r2SCAN gives W23OsRh48 (Pm) a volume of 14.3 Å³/atom. r2SCAN+rVV10 predicts that K1 Se4 Tb1 (No. 125) has a shear modulus of 26 GPa and a Young's modulus of 64 GPa. PBEsol gives Ce1 Mg1 Sn1(101) (No. 62) a work function of 3.01 eV. HSE06, as a correction to r2SCAN+rVV10 predicts that Mg2 S3 Zn1(010) (No. 9) has an ionisation energy by HSE06 at the most stable face of 7.07 eV and an electron affinity by HSE06 of 2.91 eV. G0W0 from r2SCAN predicts that MgHfN2 (I41/amd) (start: r²SCAN) has a least direct gap by G0W0 from r2SCAN of 1.93 eV and an excess of the least direct gap over the band gap by G0W0 from r2SCAN of 0.00 eV. r2SCAN's bands with HSE06's correction to the gap (with spin-orbit coupling) gives ordered Cd$_{0.8}$Zn$_{0.2}$S (No. 82) (temperature: 300, carriers: electrons, doping: 19) a calculated band gap with spin-orbit coupling of 2.25 eV. HSE06 predicts that Ag2 Cd1 Ge1 Se1 Te3 (No. 8) has a calculated least direct gap of 0.63 eV. HSE06 predicts that LiLaO2 (P21/c) has a calculated least direct gap of 5.47 eV and a calculated band gap with spin-orbit coupling of 5.18 eV. HSE06 gives C1 Cu1 F3 O3 S1 (No. 148) a calculated least direct gap of 4.45 eV. HSE06 predicts that GdSbI6 (C2) has a calculated least direct gap of 3.11 eV. r2SCAN gives Er2 Ga3 Pd1 (No. 8) a shear modulus of 51 GPa and a Young's modulus of 129 GPa. r2SCAN gives zinc titanium nitride (No. 194) a density of 5.96 g/cm³, an energy above competing phases of 304 meV/atom and a cohesive energy of 4.69 eV/atom. r2SCAN predicts that the (10-10) surface of SmGeO (R-3m) has a surface energy of 1.21 J/m2. the study of a defect (r2SCAN+rVV10, against HSE06's band edges) gives a sulfur-on-iodine substitution in Ac1 H2 I1 (No. 164) a defect's formation energy in mid-gap, under the growth that favours it of 2.67 eV. r2SCAN+DMFT at 600 K gives YIrO4 (P2/c) (double counting: following, kelvin: 600) a magnetic ions' share of the states at the poorer edge of the gap by DMFT, taken as 0 if there is no gap or a wide band sets it of 0.00 %. r2SCAN predicts that the (210) surface of Er2Al (Pnma) has a work function of 3.61 eV. RPBE gives Cd1 Cu1 Sb1(210) (No. 216) an adsorption energy of H by RPBE of 0.24 eV, an adsorption energy of OOH by RPBE of 3.631 eV and an adsorption energy of H less that of OOH by RPBE of -3.39 eV. r2SCAN gives Nd1 O6 Sr2 Ta1 (No. 14) a formation energy of -3.38 eV/atom. r2SCAN+rVV10 predicts that Ga4GeSb2Te (I-42m) has a formation energy of -0.21 eV/atom. r2SCAN gives Cs3LaF6 (C2/m) a formation energy of -3.52 eV/atom. r2SCANh predicts that Ag4Ga3Sb(SO4)8 (C2/m) has a volume of 12.9 Å³/atom. r2SCAN predicts that the (100) surface of Hf3O3N2 (Cmcm) has a surface energy of 1.34 J/m2. r2SCAN gives Mn8Si2B3 (Pmmn) a shear modulus of 115 GPa and a Young's modulus of 275 GPa. DD-r2SCANH with spin-orbit coupling predicts that Sr6YAl(BO3)6 (R-3) has a calculated band gap of 8.70 eV.